DFT results

With MACE-MPA-0 (machine-learned potential), we obtain for LaZnGa3 (I-4m2, tetragonal) a V/N of 20.2 Å³ per atom. With GFN1-xTB (tight binding), we obtain for ordered Ga0.5Al0.5As0.5P0.25Sb0.25 (P2, monoclinic) a lowest zone-center optical phonon frequency (negative if imaginary) of 47.73 cm-1.